| Formula | Case | Theory | Remark | Result |
|---|---|---|---|---|
| β-Si3N4 | carbon substituting for nitrogen, charge +1, on the N site with 3 Si at 1.73 Å, atom: C with 1 N at 1.73 Å and 3 Si at 1.90 Å, part of the defect | r2SCAN ΔSCF | such values missed their lab check | C 1s XPS chemical shift vs. C on the Si site (q = 0) -4.50 eV; initial-state component of the C 1s XPS chemical shift, referenced to carbon substituting for silicon in the 0 charge state -4.16 eV; final-state relaxation contribution to the C 1s BE shift (reference: C on the Si sublattice at charge 0) -0.34 eV |
| monoclinic Ga2O3 | technetium substituting for gallium, on the Ga site with 6 O neighbours at a mean 2.00 Å, net spin 2 μB at charge +2 and 3 μB at charge +1 | DD-r2SCAN + one-dimensional multiphonon theory with HSE06 coupling | the host also self-traps holes; from an extrapolated curve; the repulsion is overstated; such values missed their lab check badly, and real capture can be far faster | direct multiphonon-emission cross section for valence-band hole capture at 300 K, q = +1 1.1e-20 cm² |
| gas-phase electron-impact dissociative ionization FeOBr + e⁻ → Br⁺ + FeO + 2e⁻ | - | r2SCAN-D4//ωB97X-D3(BJ) | not checked against measurements | reaction threshold energy from thermochemistry at 0 K 15.29 eV |
| single CO2 molecule on a pristine freestanding hexagonal SiO2 bilayer | in its physisorption well | HSE06-D3(BJ) on r2SCAN+rVV10 geometries | - | computed gap between the highest occupied and lowest unoccupied states at Γ for a sheet supercell of 84 atoms 7.34 eV |
| pristine Ir(111) | surface Ir atom (bonded to 9 Ir, and to Al of the adsorbate; level with the adsorbate-free surface's top heavy atom) beside intact adsorbed AlMe2(OiPr), coverage 0.98 per nm² | PBEsol ΔSCF on r2SCAN+rVV10 geometries | its lab check passed, but had no case like this; partly dissociated, with a bond stretched by over 18% | iridium 4f7/2 electron binding energy below the Fermi level after calibration against a single experimental peak 60.29 eV; Ir 4f7/2 binding energy shift relative to the substrate peak -0.51 eV |
| diamond cubic Si | substitutional tin impurity neighboring a substitutional nitrogen impurity, in its lowest form at each charge | DD-r2SCAN | - | E(0/1-) - E_VBM 0.92 eV; pressure derivative of the (0/-1) level position above the valence-band maximum -9 meV/GPa; pressure coefficient of the (0/-1) transition level relative to the conduction band, as depth below the CBM -8 meV/GPa |
| H interstitial in amorphous Ga-Zn-O (Ga:Zn = 1:1) | charge -1, with H bonded to Zn at 1.65 Å, Zn at 1.79 Å, and 2.67 Å from the nearest O | DFT (r2SCAN) | a learned potential made the glass; this method's wavenumbers just missed their lab check | top harmonic frequency among the H vibrations 1541 cm⁻¹; net Bader charge of H -0.46 e |
| Si–C bond cleavage by aqueous HF2⁻ in the low-k organosilicate cluster model Si(OSiH3)3-CH3 | 3 further explicit waters, etchant at 1 mol/L, associative path | LC-ωPBE-D3(BJ)/SMD//B3LYP-D4 | this method missed its lab check; the change with temperature is unreliable | log10 of the reaction rate per bond in 1/s from the Eyring equation at 80 °C with 1 M etchant -13.5 |
| short-circuited metal-ferroelectric-metal capacitor of P4mm BaTiO3(001) with SrO-terminated SrRuO3(001) as the metal | 25 cation planes thick, ending in TiO2, cubic perovskite SrRuO3 strained to fit the film, abrupt single-domain model, planes counted from the interface that the polarization points away from | r2SCAN+rVV10 | not checked against measurements | PDOS of cation plane 1 at the Fermi level 0.040 per eV per cation; PDOS of cation plane 2 at the Fermi level 0.0016 per eV per cation; PDOS of cation plane 3 at the Fermi level 0.0013 per eV per cation; PDOS of cation plane 4 at the Fermi level 3.3e-05 per eV per cation; PDOS of cation plane 5 at the Fermi level 5.3e-05 per eV per cation; PDOS of cation plane 6 at the Fermi level 1.1e-06 per eV per cation |
| wurtzite AlN co-doped with Ca (4.17% of cation sites) and V (2.08% of cation sites) | stress-free, one quasi-random Al45Ca2VN48 cell | r2SCAN+rVV10 | - | static dielectric tensor component ε11 = ε22 at constant strain (3 ∥ c) 8.37; clamped static relative permittivity along the c axis 10.00 |
| CH3CHOH adsorbed on Rh(111) precovered with 6.0 Cl per nm² | 1.01 nm² cell | RPBE//rev-vdW-DF2 | the same calculation in rev-vdW-DF2 missed its lab check on clean surfaces | ΔEf (vs. CH4(g), H2O(g), H2(g)) 2.79 eV; adsorption energy relative to that on the clean surface (positive = destabilized) 0.32 eV |
| reaction step Ta(NH3)F3(ad) → Ta(NH2)(HF)F2(ad) over ε-TaN(10-11) with nitrogen termination | - | rev-vdW-DF2 | the saddle has no imaginary mode on a rigid slab; a lower path, on which other bonds change too, may exist | r(N···H) of the scissile bond in the transition structure 1.86 Å; length of the forming F-H bond in the transition state 0.98 Å; Bader charge on the adsorbate in the transition state (net) -0.03 e; zero-point vibrational energy correction to the forward reaction barrier -0.11 eV |
| RhCl⁻ formation by electron attachment to gas-phase RhCl2 with loss of a neutral chlorine atom | - | CCSD(T)//ωB97X-D3(BJ) | not checked against measurements | reaction threshold energy from thermochemistry at 0 K 1.60 eV |
| the reaction Al(CH3)F* → Al(CH3)* + F* on Mo(321) | - | optB88-vdW//rev-vdW-DF2 | this method puts whole depositions too far uphill | ΔE of reaction with adsorbates at infinite separation -0.29 eV |
| gas-phase dissociation PCl2(OiPr) → PCl(OiPr) + Cl | - | CCSD(T)//ωB97X-D3(BJ) | not checked against measurements | bond dissociation energy at 0 K 3.55 eV |
| hydroxylated monoclinic ZrO2(-111), with 4.5 bridging OH per nm² | reaction O-H* + HfCp2Me2 → O-Hf(C5H5)Me2* + CpH (HfCp2Me2 = bis(cyclopentadienyl)dimethylhafnium), 1.33 nm² cell | HSE06-D3(BJ)//r2SCAN+rVV10 | r2SCAN+rVV10 missed its lab check on barriers; a lower path may exist | transition-state energy relative to the separated reactants -0.67 eV |